According to RPBE ΔSCF on r²SCAN+rVV10 geometries, a surface Ru atom (bonded to 9 Ru, and to C and Al of the adsorbate; 1.1 Å below the adsorbate-free surface's top heavy atom) beside reacted AlMe3 (split into C2H6Al (on O and Ru) and CH3 (on Ru)) on Ru(0001) with one hcp-bound O atom per four top-layer Ru atoms (2×2 periodicity) (coverage 0.99 per nm²) (remark: its lab check passed, but had no case like this; other products may be lower) has a Ru 3d5/2 BE (vs. EF, one-point calibration to experiment) of 279.70 eV and a binding energy offset of the ruthenium 3d5/2 photoemission peak from the substrate's own peak of -0.30 eV.
At the RPBE ΔSCF on r²SCAN+rVV10 geometries level, a surface Ru atom (bonded to H, 6 Al and 4 Ru, and to As of the adsorbate; 0.1 Å above the adsorbate-free surface's top heavy atom; one of 2 alike) beside reacted AsH3 (split into AsH (on Al and Ru) and 2 × H (on Ru)) on clean (110)-oriented RuAl surface (coverage 1.00 per nm²) (remark: its lab check passed, but had no case like this; its calibration, in a metal, may not carry over; other products may be lower) shows a Ru 3d5/2 BE (vs. EF, one-point calibration to experiment) of 279.03 eV.
At the RPBE ΔSCF on r²SCAN+rVV10 geometries level, a Ru atom (bonded to 4 W of the surface) of reacted RuO4 (split into Ru (on W) and 4 × O (on W)) on bare W(110) (coverage 0.88 per nm²) (remark: its lab check passed, but had no case like this; its calibration, in a metal, may not carry over; other products may be lower; less sure for a transition metal in a compound) shows a Ru 3d5/2 BE (vs. EF, one-point calibration to experiment) of 278.94 eV.
At the r²SCAN ΔSCF on r²SCAN+rVV10 geometries level, a Ru atom (in O4Ru; bonded to 4 O) of reacted RuO4 (turned into CH3O4Ru (with CH3 from the slab, on Si)) on amorphous SiO2 with 2.1 OSiMe3 and 2.1 OH per nm² (coverage 0.69 per nm²) (remark: its lab check passed, but had no case like this; one small patch, and a learned potential made the glass; the surface is metastable, as it has a lower form; its calibration, in a metal, may not carry over; other products may be lower; less sure, as electrons probably drifted into a level that the hole pulls down; functionals disagree widely; less sure for a transition metal in a compound) shows an EB(Ru 3d5/2) (adsorbate-free surface E_vac = 0, calibrated to one experimental line) of 290.65 eV.